Simulation summary

| crystal | space group | case | functional | remark | result |
|---|---|---|---|---|---|
| amorphous Ga2O3 | - | O atom (bonded to 3 Ga; 2.77 Å from the defect) at interstitial H (charge -1; as H on metal; nearest metals Ga at 1.5 Å, Ga at 3.0 Å, Ga at 3.1 Å, Ga at 3.1 Å and Ga at 3.2 Å) | DFT-r2SCAN | such values missed their lab check; a learned potential made the glass; usually not the lowest form at this charge | C_Q (e²qQ/h) of ¹⁷O 4.69 MHz; asymmetry parameter η of the electric field gradient tensor 0.82 |
| dissociation of adsorbed SiBr into adsorbed Br and Si on Mo(111) | - | - | harmonic transition-state theory on RPBE//rev-vdW-DF2 | no saddle, as the path falls straight to the products; a reactant or product has no intact minimum | log10 of the reverse rate constant in s⁻¹ at 300 °C, per site at unit coverages 2.4 |
| freestanding ZrO₂ membrane with (110) faces and 6 cation layers, derived from the tetragonal P42/nmc polymorph | - | atomic oxygen chemisorbed as peroxide, 2 per side in each 26 Å² surface cell, axes of the 3.6 × 3.6 × 5.2 Å cell | HSE06 on r2SCAN+rVV10 geometries | not checked against measurements; the k-mesh can miss a band edge | ionisation energy (mean of both faces) 7.94 eV; depth of the conduction band minimum below the vacuum level, averaged over both faces 3.41 eV; calculated E_gap (counting any surface states) 4.53 eV |
| rutile titanium(IV) oxide | P4₂/mnm, no. 136 | Ag on the Ti site, spin state with total moment 1 μB for defect charge 0 and 0 μB for defect charge -1, metastable form of the defect at charge 0 | DD-r2SCAN | the spin is unsure; depends on the cell's size | ΔQ (0/-1) 1.23 amu^½ Å; maximum atomic displacement between charge states 0 and -1 0.11 Å |
| the reaction CO2* → CO* + O* on Si-terminated Mo3Si(110) | - | - | rev-vdW-DF2 | this method missed its lab check | ETS − EIS, with the adsorbed reactant as initial state 0.35 eV; saddle-point energy with respect to the gaseous reactant -0.09 eV |
| pair of neutral Nb and Hf atoms in vacuum | - | lowest electronic state found, relative to the separated-atom limit | scalar-relativistic ωB97M-V | not checked against measurements; lacks spin-orbit coupling, which matters here | two-body interaction energy at 1.1 Å separation 130.0 eV; two-body interaction energy at 1.2 Å separation 80.10 eV; two-body interaction energy at 1.3 Å separation 48.71 eV; two-body interaction energy at 1.4 Å separation 28.81 eV; two-body interaction energy at 1.5 Å separation 16.29 eV; two-body interaction energy at 1.6 Å separation 8.597 eV |
| gas-phase dissociative electron attachment e⁻ + LaCp → La + Cp⁻ | - | - | PBE0-D3(BJ)//ωB97X-D3(BJ) | not checked against measurements; a ground state's spin is unsure; an atom's spin-orbit lowering may be too small | thermochemical threshold Eth(0 K) 2.36 eV |
| methyl-terminated OSG (SiCOH) with Me/Si ≈ 0.67 (Si₂₇C₁₈O₄₅H₅₄ cell) | - | one H2 molecule, site of lowest insertion energy in one supercell, nearest atom of the unperturbed glass 3.07 Å from its center, tightest contact H–O 2.88 Å, thermal motion neglected | r2SCAN+rVV10 | the glass is a bond-switching model | highest harmonic frequency of the guest (host atoms fixed) 4360 1/cm; harmonic vibrational frequency of the guest's 2nd highest mode with the glass atoms frozen 210 1/cm; ω_harm of the guest (3rd highest mode, fixed host) 150 1/cm; 4th highest harmonic eigenfrequency of the guest with the glass immobilised 140 1/cm |
| Ag₂SrSi₂ | I4/mmm, no. 139 | - | DFT-r2SCAN | not checked against measurements | Sharvin conductance per unit area through the (001) plane 0.541 ×10¹⁵ S/m²; Sharvin conductance per unit area through the (100) plane 0.452 ×10¹⁵ S/m²; Sharvin conductance per unit area through the (110) plane 0.451 ×10¹⁵ S/m²; Sharvin conductance per unit area through the (101) plane 0.468 ×10¹⁵ S/m²; Sharvin conductance per unit area through the (111) plane 0.456 ×10¹⁵ S/m²; direction-averaged specific Sharvin conductance 0.486 ×10¹⁵ S/m² |
| product complex of the gas-phase protolysis Ir(EtCp)(chd) + CH3OH → Ir(CH3O)(chd) + EtCpH | - | singlet; EtCpH: 1-ethylcyclopentadiene, chd: 1,3-cyclohexadiene | r2SCAN-D4//ωB97X-D3(BJ) | not checked against measurements | ΔH_298 with respect to the isolated reactants 53.8 kJ mol⁻¹ |
| aqueous equilibrium [In(H2O)6]³⁺ + CN⁻ ⇌ [In(CN)(H2O)6]²⁺ | - | ligand, in any protonation state: cyanide | PBE0-D3(BJ)/SMD//B3LYP-D4 with 12 explicit outer waters | the same calculation in ωB97M-V/SMD missed its lab check; the method's mean absolute error on like measurements is 2.2 log units | log10 of the complex formation constant at 25 °C 3.5 |
| clean, stepped (001) surface of silicon (2×1, SB steps, rebonded edge) | - | reaction Ge2H6(g) → Ge2H5* + H* (dissociative adsorption) at two neighbouring rebonded atoms at a step's foot (bare Si and bare Si), lateral cell area of 4.73 nm² | RPBE//r2SCAN+rVV10 | not checked against measurements; a structure isn't fully relaxed; its electronic state is in doubt; the steps were kept buckled, though a level form with spins is lower in some methods | energy of the product relative to the separated reactants -1.81 eV |
| iridium | Fm-3m, no. 225 | [010] step on the (100) surface, not reconstructed, height of one monolayer | LDA on rescaled PBEsol geometries | not checked against measurements; not resolved from the numerical error | prefactor A of the repulsive energy per unit length A/w² between steps a distance w apart 309 meV Å |
| clean (2×2)-reconstructed GaN(0001) with gallium adatoms | - | neutral Ca atom on Ga's site, lateral cell area of 1.05 nm² | rev-vdW-DF2//r2SCAN+rVV10 | r2SCAN+rVV10 missed its lab check; includes a rearrangement of the surface; the polar slab has an unscreened field | segregation energy from the fifth atomic layer to the top atomic layer (a site that bears an adatom) (negative if favourable) -1.38 eV; segregation energy from the fifth atomic layer to the top atomic layer (a threefold site) (negative if favourable) -1.85 eV; segregation energy from the fifth to the third atomic layer (negative if favorable) -0.14 eV |
| adsorbed Mo cluster of size n = 5 on Rh(111) | - | no reaction with the surface | DFT-PBEsol | the same calculation in r2SCAN+rVV10 missed its lab check | energy of the heaped or upright form less the flat-lying form 1.13 eV |
| 4H-SiC(0001) with each surface Si atom singly terminated by hydrogen | - | band of the rock of CH3 bonded to Si (the 3rd highest in wavenumber of 3 such; one mode per cell) at the reacting site after the step Si-H* + SiMe3(NMe2) → Si-SiMe3* + HNMe2, A_cell = 1.0 nm² | r2SCAN+rVV10 | the product may have lower forms | wave number (harmonic) 685 1/cm; harmonic vibrational frequency upon H-to-D isotopic substitution 512 1/cm |
| single Cl-for-O substitution in amorphous-phase InGaZnO₄ | - | O site with Ga, Zn and In neighbors at 1.86, 1.97 and 2.21 Å in the pristine host, Fermi level at the CBM, relative to ½Cl₂ and ½O₂ | HISS | a learned potential made the glass; not checked against measurements; one site in one model | defect formation energy E^f[X^q] for q = +1 2.58 eV |
| gas-phase dissociation Zr(NMe2)(OH)⁺ → Zr(NMe2) + OH⁺ | - | - | ωB97M-V//ωB97X-D3(BJ) | not checked against measurements; a ground state's spin is unsure | dissociation energy (T = 0 K) 12.75 eV |
| α-quartz SiO2 | P3221 | As on Si's site next to a vacancy of Si, charge 0, spin 1/2, about C1 symmetry, nucleus: As with 4 O at 1.60 to 1.73 Å, part of the defect, 3.85 Å from the atom with the most spin | DFT-HSE06 | the isotropic part lacks core polarization; in a test radical the isotropic part was over 25% off the all-electron value | ⁷⁵As principal hyperfine coupling constant of smallest magnitude -0.03 MHz; ⁷⁵As A-tensor principal value (second largest in magnitude) -0.69 MHz; ⁷⁵As principal hyperfine coupling constant of largest magnitude -0.78 MHz |
| bare W(110) | - | methoxo(methyl)bis(methylcyclopentadienyl)hafnium adsorbed on a full inhibitor layer of acetylacetone (enol) (bound by Hacac → C5H7O2* + ½ H2; 2.7 per nm²), less one molecule per cell,, 1.48 nm² cell | rev-vdW-DF2//r2SCAN+rVV10 | not checked against measurements | E_ads of the molecule (negative = bound) -1.35 eV |
| wurtzite-type Al₀.₆₇Sc₀.₃₃N(0001) capacitor with Co-terminated CoAl(001) electrodes at zero bias | - | thickness 8 cation layers, zigzag-chain ordering of the minority cation, CoAl in the CsCl structure strained to the film's in-plane lattice, single domain, abrupt interfaces | r2SCAN+rVV10 | not checked against measurements | out-of-plane polarisation at the film centre normalised to the bulk value 92 % |
| Mo at the Rh(111)/α-Al₂O₃(0001) coincidence interface with Al-terminated α-Al₂O₃ | - | solute replacing the most compressed Rh atom, one per 0.75 nm², 3:1 surface-cell coincidence, 30° rotation, strain on Al₂O₃ -2.2% and -2.2% | DFT-r2SCAN | not checked against measurements; an idealized interface, with no sites tried inside the Al2O3; the cell's two interfaces act on each other across the thin layer; the host has moments that may be an artifact | energy change on moving the solute from a substitutional site in bulk Rh to the segregation site 0.34 eV |
| aqueous conversion of [Hf(C6H4O2)(OH)2(H2O)2] (distorted octahedral, singlet, ligand bound by 2 phenolic O) to [Hf(C6H5O2)(OH)3(H2O)2] (octahedral, singlet, ligand bound by 1 phenolic O, protonated at phenolic O) | - | balanced by liquid water; ligand, in any protonation state: catecholate | PBE0-D3(BJ)/SMD//B3LYP-D4 with no outer waters | not checked against measurements | standard Gibbs free energy change at 25 °C 13.7 kJ mol⁻¹ |
| dizinc stannate | P4₁22, no. 91 | Bi on the Sn site | DFT-r2SCAN | - | nearest-neighbor Bi-O distance (charge state +1) 2.08 Å; displacement of Bi from the lattice site in charge state +1 0.01 Å; nearest-neighbor Bi-O distance (charge state 0) 2.17 Å; displacement of Bi from the lattice site in charge state 0 0.08 Å; nearest-neighbor Bi-O distance (charge state -1) 2.24 Å; displacement of Bi from the lattice site in charge state -1 0.14 Å |
| zb-AlN:Ga with Ga on 16.7% of cation sites | - | stress-free, Al₄₀Ga₈N₄₈ SQS supercell, one configuration | DFT (LDA) | not checked against measurements | energy relative to the wurtzite phase 35.2 meV per formula unit |
| HfZrO4 | Pc | Cu on Hf's site, polar orthorhombic phase, Hf and Zr in alternate (001) planes, charge +2, spin 3/2, about C1 symmetry, nucleus: O with 2 Hf at 2.08 to 2.16 Å, 1 Zr at 2.24 Å and 1 O at 2.31 Å, 5.03 Å from the atom with the most spin | DFT-HSE06 | a lower, rearranged state exists | ¹⁷O HFC principal value Aii (lowest in magnitude) -1.52 MHz; principal component of A(¹⁷O) with the second-largest magnitude -1.90 MHz; principal component of A(¹⁷O) with the largest absolute value -46.4 MHz; core correction A1c to the ¹⁷O Fermi-contact hyperfine coupling 12.8 MHz |
| monoclinic HfO2 | P21/c | P on Hf's site, charge 0, spin 1/2, about C1 symmetry, nucleus: O with 3 Hf at 2.09 to 2.16 Å, 2.65 Å from the atom with the most spin | DFT-HSE06 | this charge is never the stable one | isotropic ¹⁷O HFCC -16.1 MHz; axial component of the ¹⁷O hyperfine tensor, (A∥ − A_iso)/2 -6.52 MHz; ¹⁷O CQ 0.86 MHz; ηQ 0.20; Voronoi atomic spin population ρ 0.044 electrons; l = 0 projected spin population in the atom's PAW sphere 0.002 electrons |
| ferroelectric orthorhombic (Pca2_1) ZrO₂(111) sandwiched between short-circuited Cu(111) electrodes | - | 6 cation planes thick, fcc Cu strained to fit the film, abrupt single-domain model, polarization counted from cubic fluorite, planes counted from the interface that the polarization points away from | r2SCAN+rVV10 | not checked against measurements; the electrode is strained by up to 5.3% | layer-projected DOS at the Fermi energy, cation layer 1 0.031 per eV per cation; layer-projected DOS at the Fermi energy, cation layer 2 0.0018 per eV per cation; layer-projected DOS at the Fermi energy, cation layer 3 0.00013 per eV per cation; layer-projected DOS at the Fermi energy, cation layer 4 0.00028 per eV per cation; layer-projected DOS at the Fermi energy, cation layer 5 0.0042 per eV per cation; layer-projected DOS at the Fermi energy, cation layer 6 0.079 per eV per cation |
| monoclinic diarsenic triselenide | - | Hf on the As site, 4e site, 3-fold Se coordination, ⟨d⟩ = 2.42 Å | r2SCAN+rVV10 with HSE06 band edges | a charge may not be stable; a further charge may be stable; this method missed its lab check | lowest stable charge state q -3 e |
| diamond(111), with one H on each top C atom | - | band of the bend of CH bonded to three C (mixed with the motion of the slab's own bonds; 8 modes per cell) at the reacting site before the step C-H* + SiMe3(NMe2) → C-SiMe3* + HNMe2, 0.9 nm² cell | r2SCAN+rVV10 | - | mean harmonic wavenumber weighted by IR intensity 1256 1/cm; harmonic vibrational frequency upon H-to-D isotopic substitution 1050 1/cm |
| bare tetragonal SrTiO3(001), TiO2-ended | - | - | PBEsol ΔSCF on r2SCAN+rVV10 geometries | its lab check passed, but had no case like this; the real surface's full reconstruction is left out; its calibration, in a metal, may not carry over | strontium 3d5/2 ionisation energy (interior line, approx. 4 Å below the surface, relative to vacuum, calibrated against a single measured line) 137.55 eV; titanium 2p3/2 ionisation energy (interior line, approx. 4 Å below the surface, relative to vacuum, calibrated against a single measured line) 461.77 eV |
| gaseous Si(OH)4⁺ | - | doublet, cation of: tetrahydroxysilane | ωB97X-D3(BJ) | - | zero-point energy 1.542 eV |